Computed values

Task: estimate the DFT (r2SCAN) result for Cu on Si's site in ZrSiO4 (I41/amd) (remark: this charge state isn't settled).
Answer: Bader charge on Cu for defect charge state q = +1 1.49 e